Calculated properties

[HSE06 hybrid DFT] Ba5La3S8 in R-3m, No. 166: density of electronic states g(E) within roughly 0.4 eV on either side of the Fermi level = 0.283 states/eV per atom
[OFR2] Hf4C3 in R-3m (remark: doubtful: it includes the strain energy of another functional's geometry): E_f = -1.00 eV per atom
[HSE12s] stannite Cu2HgGeS4 in I-42m: calculated largest eigenvalue gap in the neighborhood of the Fermi level = 1.310 eV, calculated ε(lowest unoccupied) − ε(highest occupied) = 1.310 eV [experiment: Cu2HgGeS4 (high-temperature orthorhombic, Pmn21): band gap 1.6 eV]
[MS0] ordered Hf0.5Zr0.5As0.5P0.5 in R3m, No. 160, neutral point defect N_i, pure-element reservoirs, 28-atom supercell (remark: doubtful: it includes the strain energy of another functional's geometry): energy of formation = 0.60 eV